Calculated properties

Crystal, System, Theory, Remark, Result
cyclic adsorbate cyclo[CH₂CH₂CH₂CH₂CH₂CH] on a Co(0001) slab, -, rev-vdW-DF2, -, nearest surface Co distance from adsorbate C 2.10 Å; nearest surface Co distance from adsorbate H 1.76 Å; intramolecular C–H bond length of the adsorbed species 1.16 Å; longest C–C bond in the adsorbed species 1.54 Å
CH3N(CH2)CH2CHN(CH3)CH3 adsorbed on Co/Si-terminated CoSi(100), -, rev-vdW-DF2, -, nearest surface Co distance from adsorbate C 1.97 Å; nearest surface Co distance from adsorbate N 2.03 Å; nearest surface Si distance from adsorbate C 1.95 Å; maximum C-N bond length within the adsorbate 1.52 Å; intramolecular C–C bond length of the adsorbed species 1.52 Å
COS adsorbate on a clean CoSi₂(111) substrate ending in a Si/Co/Si trilayer, "adsorbed as the whole molecule, 0.91 per square nanometre", rev-vdW-DF2, "at best metastable, as a reacted form is lower in r2SCAN+rVV10", minimum C-Co distance between adsorbate C and surface Co 1.87 Å
cyclo[C(CCH)CCHCHCH] adsorbed on Al/Co-terminated CoAl(110), -, rev-vdW-DF2, -, nearest surface Co distance from adsorbate C 1.94 Å; nearest surface Al distance from adsorbate C 2.08 Å; longest C–C bond in the adsorbed species 1.49 Å